Simulation summary

| Compound | Symmetry | Theory | V/N [Å3/atom] |
|---|---|---|---|
| SbBN2 | R3m | DFT (PBE) | 11.0 |